DFT results

La3Ir2Ge4 in #12 by r2SCAN => optical reflectivity R at 450 nm 43 %, optical reflectivity R at 550 nm 46 %, optical reflectivity R at 633 nm 50 %, optical reflectivity R at 650 nm 49 %
LaCu2AsN in #63 by r2SCAN => optical reflectivity R at 450 nm 35 %, optical reflectivity R at 550 nm 40 %, optical reflectivity R at 633 nm 34 %, optical reflectivity R at 650 nm 32 %
Tl6PoO12 in R-3 by r2SCAN => optical reflectivity R at 450 nm 20 %, optical reflectivity R at 550 nm 22 %, optical reflectivity R at 633 nm 21 %, optical reflectivity R at 650 nm 21 %
Y2BiWO8 in Cmmm by r2SCAN => optical reflectivity R at 450 nm 14 %, optical reflectivity R at 550 nm 17 %, optical reflectivity R at 633 nm 15 %, optical reflectivity R at 650 nm 15 %
Sr3Rh2Au2Ge4 in #71 by r2SCAN => optical reflectivity R at 450 nm 43 %, optical reflectivity R at 550 nm 49 %, optical reflectivity R at 633 nm 52 %, optical reflectivity R at 650 nm 53 %
Ba2MgGa3Al4 in #115 by r2SCAN => optical reflectivity R at 450 nm 61 %, optical reflectivity R at 550 nm 59 %, optical reflectivity R at 633 nm 59 %, optical reflectivity R at 650 nm 58 %
Rh2FeAl in #123 by r2SCAN => optical reflectivity R at 450 nm 56 %, optical reflectivity R at 550 nm 57 %, optical reflectivity R at 633 nm 58 %, optical reflectivity R at 650 nm 58 %
WRu2Be in #225 by r2SCAN => optical reflectivity R at 450 nm 61 %, optical reflectivity R at 550 nm 59 %, optical reflectivity R at 633 nm 55 %, optical reflectivity R at 650 nm 55 %
Y5PtZn4 in #123 by r2SCAN => optical reflectivity R at 450 nm 45 %, optical reflectivity R at 550 nm 47 %, optical reflectivity R at 633 nm 49 %, optical reflectivity R at 650 nm 50 %
CaYMgAg in #99 by r2SCAN => optical reflectivity R at 450 nm 49 %, optical reflectivity R at 550 nm 48 %, optical reflectivity R at 633 nm 53 %, optical reflectivity R at 650 nm 55 %
Mg14GaSb in #187 by r2SCAN => optical reflectivity R at 450 nm 85 %, optical reflectivity R at 550 nm 85 %, optical reflectivity R at 633 nm 84 %, optical reflectivity R at 650 nm 84 %
SrIr2SnSb in P4/nmm by r2SCAN => optical reflectivity R at 450 nm 41 %, optical reflectivity R at 550 nm 48 %, optical reflectivity R at 633 nm 51 %, optical reflectivity R at 650 nm 53 %
CaAu10Al2 in Fmmm by r2SCAN => optical reflectivity R at 450 nm 64 %, optical reflectivity R at 550 nm 74 %, optical reflectivity R at 633 nm 74 %, optical reflectivity R at 650 nm 74 %
Ir2NiGa in #123 by r2SCAN => optical reflectivity R at 450 nm 53 %, optical reflectivity R at 550 nm 58 %, optical reflectivity R at 633 nm 58 %, optical reflectivity R at 650 nm 59 %
SrRh2Ga3 in P6/mmm by r2SCAN => optical reflectivity R at 450 nm 44 %, optical reflectivity R at 550 nm 43 %, optical reflectivity R at 633 nm 39 %, optical reflectivity R at 650 nm 42 %
Hf2Ni5Cu2 in #12 by r2SCAN => optical reflectivity R at 450 nm 52 %, optical reflectivity R at 550 nm 59 %, optical reflectivity R at 633 nm 62 %, optical reflectivity R at 650 nm 63 %
Sc5Ru6Si in Immm by r2SCAN => optical reflectivity R at 450 nm 44 %, optical reflectivity R at 550 nm 40 %, optical reflectivity R at 633 nm 37 %, optical reflectivity R at 650 nm 37 %
V2MnCo9 in #123 by r2SCAN => optical reflectivity R at 450 nm 62 %, optical reflectivity R at 550 nm 61 %, optical reflectivity R at 633 nm 62 %, optical reflectivity R at 650 nm 62 %
LaY2ZrO in P4/mmm by r2SCAN => optical reflectivity R at 450 nm 56 %, optical reflectivity R at 550 nm 62 %, optical reflectivity R at 633 nm 61 %, optical reflectivity R at 650 nm 62 %
Ta4Pt2C in Fd-3m by r2SCAN => optical reflectivity R at 450 nm 46 %, optical reflectivity R at 550 nm 54 %, optical reflectivity R at 633 nm 54 %, optical reflectivity R at 650 nm 54 %
HfIrPdZn in #216 by r2SCAN => optical reflectivity R at 450 nm 38 %, optical reflectivity R at 550 nm 43 %, optical reflectivity R at 633 nm 50 %, optical reflectivity R at 650 nm 53 %
La4AgSiN in #63 by r2SCAN => optical reflectivity R at 450 nm 43 %, optical reflectivity R at 550 nm 45 %, optical reflectivity R at 633 nm 49 %, optical reflectivity R at 650 nm 51 %
Ba2AgAu in #38 by r2SCAN => optical reflectivity R at 450 nm 47 %, optical reflectivity R at 550 nm 42 %, optical reflectivity R at 633 nm 50 %, optical reflectivity R at 650 nm 52 %
Ba2RhAg in #160 by r²SCAN+rVV10 => optical reflectivity R at 450 nm 49 %, optical reflectivity R at 550 nm 45 %, optical reflectivity R at 633 nm 42 %, optical reflectivity R at 650 nm 41 %